Formula  Space group  System  Theory  Remark  Surface energy [J m-2]
GeSi2C2Sn  I-4m2  (100) surface, 6.9 Å film  DFT (r2SCAN)  -  1.42
FeNiB2  Pmn21  (100) surface plane, film thickness 6.1 Å  DFT-PBEsol  doubtful  3.39